Simulation summary

Q: What does DFT-r2SCAN give for Mg2Pd5GaSi2 (space group P4/mbm)?
A: The ε_2^inter(3 eV) is 8.0 and the ε_2^inter(5 eV) is 6.5.

Q: What does r2SCAN+rVV10 give for the Mössbauer signal from 119Sn nuclei in orthorhombic La1 Se4 Sn2 (space group Cmcm)?
A: The δ_IS (Sn, rel. to CaSnO₃ or SnO₂) is 3.26 mm/s, the quadrupole splitting (QS) at the Sn site is 0.51 mm/s, the V_zz at the Sn nucleus is -6.04 ×10²¹ V/m² and the tin electric field gradient (EFG) asymmetry parameter is 0.24.

Q: What does r2SCAN+rVV10 give for monoclinic Al1 K1 Mg1 Sb2 (space group C2/m)?
A: The ΔE_hull is 54 meV/atom, the cohesive energy (E_coh) is 2.90 eV/atom, the mass density is 3.58 g/cm^3 and the ΔH_f (incl. SOC) is -0.486 eV/atom.

Q: What does DFT-r2SCAN give for orthorhombic Ga8 Mg3 Zn3 (space group Immm)?
A: The ħω_p (intraband, unscreened) is 6.42 eV, the minimum unscreened plasma energy over polarizations is 5.86 eV, the first (lowest) plasmon energy is 13.64 eV, the −ε_1/ε_2 at 633 nm is 0.58, the solar absorptance α_s (opaque) is 23 % and the luminous transmittance of a 10 nm thick film is 9 %.